| crystal | symmetry | case | theory | remark | result |
|---|---|---|---|---|---|
| gaseous Sr(C13H23)2(thf) (C13H23 has SMILES C=C(C=C([CH2-])C(C)(C)C)C(C)(C)C) | - | from the crystal with space group P-1, 4 formula units per primitive cell | rev-vdW-DF2 | - | dipole moment 5.15 D; mean Sr-O bond length 2.570 Å; mean Sr-C bond length 2.870 Å |
| a shorted capacitor of tetragonal (P4mm) KNbO3 (001) between Ir-ended IrAl(001) electrodes | - | 16 cation planes thick, ending in NbO2 below and KO above, CsCl-type IrAl strained to fit the film, abrupt single-domain model, polarized toward the top interface, at the interface that the polarization points away from | r²SCAN+rVV10 | not checked against measurements; the electrode is strained by up to 6.1% | areal density of contacts from the film's O to the electrode's Ir 12.7 per nm²; shortest length of contacts from the film's O to the electrode's Ir 2.10 Å; mean length of contacts from the film's O to the electrode's Ir 2.10 Å; areal density of contacts from the film's Nb to the electrode's Ir 25.4 per nm²; shortest length of contacts from the film's Nb to the electrode's Ir 2.90 Å; mean length of contacts from the film's Nb to the electrode's Ir 2.91 Å |
| clean GaAs(111)A-2×2 | - | reaction AsH3(g) → AsH2* + H* (dissociative adsorption; AsH2 goes to the Ga atom and H to the As atom) at two bonded surface atoms (bare Ga and bare As), 1.66 nm² cell | ωB97M-V//r²SCAN+rVV10 | not checked against measurements | adsorption energy before reaction (negative if bound) -0.40 eV; reaction energy (from the separated reactants to the product) -0.47 eV |
| amorphous In-Ga oxide (In:Ga = 2:1) | - | In atom (bonded to 5 O; 3.65 Å from the defect) at an O vacancy (charge 0; the missing O was bonded to 2 In and 1 Ga; nearest metals In at 1.7 Å, Ga at 1.9 Å, In at 2.4 Å, In at 3.4 Å and In at 3.4 Å) | DFT (r2SCAN) | such values missed their lab check, which had only other elements; a learned potential made the glass; it may ionize in a larger cell | quadrupole coupling C_Q of ¹¹⁵In -169 MHz; field-gradient asymmetry η 0.44 |
| low quartz (silica) | - | As-Mg pair (As_Si–Mg_Si), most favourable atomic arrangement for each defect charge | DD-r²SCAN | not checked against measurements | relaxation volume (charge -1, Fermi level at the valence band top) 12.9 Å³; relaxation volume (charge -1, Fermi level at the conduction band bottom) -7.8 Å³; slope of the formation energy with tensile biaxial strain in the (001) plane (charge -1, Fermi level at the valence band top) -66 meV/%; slope of the formation energy with tensile strain under uniaxial stress along [100] (charge -1, Fermi level at the valence band top, minimum over orientations) -52 meV/%; slope of the formation energy with tensile strain under uniaxial stress along [100] (charge -1, Fermi level at the valence band top, maximum over orientations) 13 meV/% |
| Cd-substituted 3C-SiC (F-43m) at a doping level of 1.5×10²¹ atoms/cm³ (3.12% of C lattice positions) | - | periodically doped with neutral impurities, r2SCAN cell parameters from before doping, excluding SOC | LAK on r²SCAN geometries | not checked against measurements; its carriers are neither clearly free nor bound | calculated mean energy of the second-lowest majority-spin impurity band in the gap (above the valence band edge) 2.00 eV; calculated bottom of the second-lowest majority-spin impurity band in the gap (above the valence band edge) 1.88 eV; calculated top of the second-lowest majority-spin impurity band in the gap (above the valence band edge) 2.24 eV; filling of the second-lowest majority-spin impurity band in the gap 100 %; share on Cd of the second-lowest majority-spin impurity band in the gap 29 %; share on Cd's neighbors of the second-lowest majority-spin impurity band in the gap 27 % |
| molybdenum mononitride | Pnma | Fe diffusion via vacancies, on the Mo site, paired with a V_Mo, axes b < c < a | PBEsol on r²SCAN geometries | not checked against measurements; the perfect host can distort, which makes this less sure; activation energies built on it missed their lab check | migration barrier (along [010]) 2.35 eV; upper bound on the migration barrier (within the (100) plane) 2.84 eV; upper bound on the migration barrier (in all three dimensions) 3.23 eV; top of the highest hop in which the guest moves (above the lowest guest-vacancy pair) 1.25 eV |
| H₃PO₄-mediated Hf–N bond cleavage in water of Hf(NH₂)₃–NHHf(NH₂)₃, a cluster representing a nitrogen-rich hafnium nitride | - | with 3 extra explicit water molecules and 1 M etchant, route where the new group first attaches to the metal | LC-ωPBE-D3(BJ)/SMD//B3LYP-D4 | this method missed its lab check; the metal has fewer neighbors than in many solids, so may react far more easily than its film; the metal may hold too few waters; ωB97M-V's barriers on metals are below measured ones; forms with a further bridge, which can be much lower, were left out | Gibbs energy barrier at 25 °C (largest rise from the reactants or any minimum reached first, even off the path) 79.1 kJ/mol; log10 of the Eyring rate per bond in s⁻¹ (25 °C, 1 mol/L of etchant) -1.1 |
| N on O's site near the interface of SiO2 on the polar faces of GaN | - | 2.0 Å into the amorphous SiO2 from interface 2, the N face, (000-1), of GaN against SiO2, at a site bonded to 1 Ga + 1 Si | DFT (r2SCAN) | one site in one model; shallow levels aren't counted | stable charge with the Fermi level at the VBM of GaN 2 e; stable charge with the Fermi level at the CBM of GaN -1 e |
| co-substituted antipolar Pbca-ZrO₂ with V at a cation fraction of 6.25% and N at an anion fraction of 3.12% | - | stress-free, Zr₃₀V₂O₆₂N₂ SQS supercell, one configuration | DFT (r2SCAN) | not checked against measurements | shortest edge of the pseudocubic cell 5.029 Å; middle edge of the pseudocubic cell 5.088 Å; longest edge of the pseudocubic cell 5.251 Å |
| ordered inverse spinel zinc orthostannate | P4₁22 | Ba dopant on a Sn site (Ba_Sn) | hybrid DFT (HSE06) | the carriers may be the host's own; a charge may not be stable; a further charge may be stable | highest stable charge 3 e |
| h-boron nitride | P6₃/mmc | Al-B pair (Al_B–B_N), at the measured lattice, charge +1, spin 1/2, about Cs symmetry, nucleus: Al with 3 N at 1.77 to 1.99 Å, part of the defect, 2.19 Å from the atom with the most spin | hybrid DFT (HSE06) | - | net spin on the atom (in its Voronoi cell) 0.128 electrons; net s spin on the atom (in its PAW sphere) 0.018 electrons; net p spin on the atom (in its PAW sphere) 0.041 electrons; net d spin on the atom (in its PAW sphere) 0.008 electrons |
| two-step iridium thermal ALD on an Ir(111) substrate with an Ir(hfacac)(CO)₂–HCHO pulse sequence | - | doses: 10 Pa for 2 s then 100 Pa for 10 s, with 5 s purges, hfac: hexafluoroacetylacetonate | a mean-field microkinetic model on optB88-vdW//rev-vdW-DF2 (worse than guessing on published processes) | this model missed its lab check; the model has no sink for the precursor's carbon, so any that stays limits growth; self-limited growth, with solid C favoured | net Ir growth per cycle (400 °C) 0.40 atoms/nm² |
| reaction CuI(g) → Cu(s) + 1/2 I2(g) | - | - | ωB97M(2) with measured sublimation enthalpies | the same calculation in ωB97M-V missed its lab check | reaction enthalpy at 298 K -1.34 eV |
| reaction Al(CH3)2(Cp)* → Al(CH3)2* + (Cp)* on Al-terminated NiAl(100) | - | - | harmonic transition-state theory on optB88-vdW//rev-vdW-DF2 | the same calculation in rev-vdW-DF2 missed its lab check on barriers; an adsorbate's ring lies on the surface, and has nearly left its metal; no saddle was found on the path | log10 of the forward rate constant in s⁻¹ (200 °C) 12.3; log10 of the forward rate constant in s⁻¹ (300 °C) 12.8; log10 of the forward rate constant in s⁻¹ (400 °C) 13.1 |
| reaction Ti(N(CH3)2)2Cl2* → Ti(CH3NCH2)(N(CH3)2)Cl2* + H* on Si-terminated C49-TiSi2(021) (axes a < c < b) | - | - | harmonic transition-state theory on r²SCAN+rVV10//rev-vdW-DF2 | the same calculation in rev-vdW-DF2 missed its lab check on barriers; the barrier may be too low, as DFT didn't follow the whole path | log10 of the forward rate constant in s⁻¹ (200 °C) 5.9; log10 of the forward rate constant in s⁻¹ (300 °C) 7.1; log10 of the forward rate constant in s⁻¹ (400 °C) 7.9; log10 of the backward rate constant in s⁻¹ (300 °C, per site at unit coverages) 3.6; log10 of the reaction probability per collision from the gas (300 °C) 0.0 |
| amorphous gallium-zinc oxide (5:1 Ga:Zn) | - | Zn atom (bonded to 4 O; to 6 O without the defect; 2.69 Å from the defect) at an O vacancy (charge 0; the missing O was bonded to 3 Ga and 1 Zn; nearest metals Ga at 1.6 Å, Ga at 1.8 Å, Ga at 2.1 Å, Zn at 2.7 Å and Ga at 3.5 Å) | DFT (r2SCAN) | such values missed their lab check; a learned potential made the glass | quadrupole coupling C_Q of ⁶⁷Zn -18.7 MHz; field-gradient asymmetry η 0.30 |
| outward migration of hydrogen at the Rh(211) stepped surface | - | at 9.9 H nm⁻² (7 in the cell), for the most weakly bound atom with the others left on the surface: lowest-energy site down to 2.15 Å → lowest-energy surface site, tunneling ignored | rev-vdW-DF2 + harmonic transition-state theory | not checked against measurements; the saddle leads to a state with another adatom moved | log10 of the rate constant in s⁻¹ (200 °C) 10.2; log10 of the rate constant in s⁻¹ (300 °C) 10.7; log10 of the rate constant in s⁻¹ (400 °C) 11.0 |
| α-alumina | R3̄c | Pt dopant on an Al site (Pt_Al), overall spin moment 0 μB when the defect charge is +1, 1 μB when it is 0 | HSE06 + one-dimensional multiphonon theory | from an extrapolated curve; other routes probably dominate; such values missed their lab check badly, and real capture can be far faster | direct multiphonon capture cross-section at 300 K (electron capture at charge +1) 1.5e-19 cm²; direct multiphonon capture cross-section at 150 K (electron capture at charge +1) 1.3e-19 cm²; direct multiphonon capture cross-section at 450 K (electron capture at charge +1) 4.2e-19 cm²; direct multiphonon capture coefficient at 300 K (electron capture at charge +1) 2.9e-12 cm³/s; activation energy of the capture cross-section near 300 K (electron capture at charge +1) 0.04 eV |
| diamond (carbon) | - | Si-vacancy pair (Si_C–V_C), charge +1, spin 1/2, about C2h symmetry, nucleus: C with 4 C at 1.52 to 1.55 Å, 1.52 Å from the atom with the most spin, mean of 4 alike | hybrid DFT (HSE06) | - | principal ¹³C hyperfine value (smallest in size) -0.75 MHz; principal ¹³C hyperfine value (middle in size) -6.97 MHz; principal ¹³C hyperfine value (largest in size) -7.31 MHz; core-polarization part of the isotropic ¹³C hyperfine coupling -1.21 MHz |
| pristine monoclinic ZrO₂(1̄11) | - | C atom (bonded to 3 H and C; one of 4 alike) of intact adsorbed Zr(NEtMe)4, surface coverage 0.75 nm⁻² | HSE06 ΔSCF on r²SCAN+rVV10 geometries | not checked against measurements | core-level C 1s binding-energy shift (relative to C bonded to 3 H and C in gaseous Zr(NEtMe)4) -0.36 eV |
| a single Bi adatom at an A step (with a square microfacet) of Al(111) | - | - | transition-state theory on PBEsol with r²SCAN+rVV10's prefactor | the same calculation in r2SCAN+rVV10 missed its lab check on barriers | rate per path of hopping on the terrace (25 °C) 2.8e+09 s⁻¹; rate per path of hopping on the terrace (100 °C) 9.8e+09 s⁻¹; rate per path of hopping on the terrace (250 °C) 4.1e+10 s⁻¹ |
| bare GaP(110) | - | etch step NF3(g) → F (on 1 Ga) + NF2 (on 1 P) (NF3 breaking its N-F bond), 1.25 nm² cell | HSE06-D3(BJ)//r²SCAN+rVV10 | not checked against measurements | activation barrier (from the adsorbed state) 0.37 eV; transition-state energy (relative to the separated reactants) 0.16 eV; reverse barrier 2.35 eV; overall barrier (largest rise from any state to a later one) 0.37 eV |
| (001)-oriented polar orthorhombic ZrO₂ (space group Pca2_1) between short-circuited titanium-terminated TiN(111) electrodes | - | 8 cation planes thick, rock-salt TiN strained to fit the film, abrupt single-domain model, polarization counted from cubic fluorite, with 1/2 H added for each outermost cation at its top interface, polarized away from the top interface | TASK on r²SCAN+rVV10 geometries | the same calculation in HSE06 missed its lab check; a band edge is near the Fermi level in r2SCAN+rVV10, so carriers may spill into the film; electrons in the film probably pin an interface's barrier | electron barrier (interface that the polarization points away from) 0.84 eV; electron barrier (interface that the polarization points toward) 0.17 eV; hole barrier (interface that the polarization points away from) 4.30 eV; hole barrier (interface that the polarization points toward) 4.97 eV |
| disilicon dinitride oxide | Cmc2₁ | N on the O site (N_O), charge 0, Cs symmetry, atom: the defect's N, with 2 Si as neighbours | PBEsol at r²SCAN's lattice | - | single-atom (Einstein) wavenumber (stiffest axis, with all other atoms held) 1013 cm-1 |
| otherwise H-terminated Ge(111) | - | reaction CH3* + H* → CH4(g) (recombinative desorption) at two neighbouring top atoms (Ge-CH3 and Sn-H), 1.25 nm² surface cell | r²SCAN+rVV10 | this method missed its lab check on barriers | activation barrier 2.28 eV; reverse barrier (from the adsorbed products) 1.57 eV |
| amorphous multicomponent oxide with In, Ga and Zn cations in a mole ratio of 2:3:1 | - | O atom (bonded to 2 Ga and 1 Zn; to 3 Ga without the defect; 2.54 Å from the defect) at an O vacancy (charge 0; the missing O was bonded to 2 In, 1 Ga and 1 Zn; nearest metals Zn at 1.4 Å, In at 1.8 Å, In at 2.3 Å, Ga at 2.7 Å and Ga at 3.8 Å) | HSE06 on r²SCAN geometries | such values missed their lab check; a learned potential made the glass; the sign means little, as η is near 1 | quadrupole coupling C_Q of ¹⁷O 3.57 MHz |
| reaction MoI₄* + SiI₃* → MoI₃* + SiI₄* on the Si-terminated Mo₅Si₃(110) surface | - | - | optB88-vdW//rev-vdW-DF2 | this method puts whole depositions too far uphill | reaction energy (each species adsorbed separately) -1.68 eV |
| atomic fluorine incorporated interstitially just below the (111)-oriented Mo surface | - | 1.9 F/nm², most stable site at depth ≤ 2.15 Å | rev-vdW-DF2 | - | largest displacement of a host atom 1.14 Å; strain energy of the host lattice 2.23 eV |
| gas-phase protolysis Ni(EtCp)2 + HCOOH → Ni(EtCp)(HCOO) + EtCpH | - | EtCpH: 1-ethylcyclopentadiene | PBE0-D3(BJ)//ωB97X-D3(BJ) | the same calculation in ωB97M-V missed its lab check on transition metals' reaction enthalpies | reaction enthalpy at 298 K 31.6 kJ/mol |
| amorphous gallium-zinc oxide (1:1 Ga:Zn) | - | O atom (of a hydroxyl; neighbours Zn at 1.96 Å (which has 4 O), Ga at 2.11 Å (5 O), Zn at 2.27 Å (5 O); H at 0.974 Å; 0.97 Å from the defect) at interstitial H (charge -1; as a hydroxyl; nearest metals Zn at 2.4 Å, Zn at 2.5 Å, Ga at 2.6 Å, Ga at 2.8 Å and Zn at 3.0 Å) | DFT (r2SCAN) | not checked against measurements; a learned potential made the glass; metals trap two of the electrons; includes a lasting rearrangement of the glass; without the cell's charged background, about 0.2 eV higher per unit of positive charge; with the core hole its sign may differ | initial-state O 1s binding-energy shift (relative to its element's mean in the defect-free film) 0.04 eV; initial-state O 1s binding-energy shift (relative to the same atom without the defect) 0.12 eV |
| amorphous indium-gallium oxide (1:2 In:Ga) | - | H atom (of a hydroxyl; nearest O at 0.979 and 2.14 Å; its O has Ga at 1.90 Å (which has 4 O), Ga at 1.94 Å (4 O)) at interstitial H (charge +1; as a hydroxyl; nearest metals Ga at 2.4 Å, Ga at 2.4 Å, Ga at 3.0 Å, Ga at 3.1 Å and In at 3.4 Å) | DFT (r2SCAN) | such values missed their lab check, which had only other elements; a learned potential made the glass | quadrupole coupling C_Q of ²H 0.254 MHz; field-gradient asymmetry η 0.13 |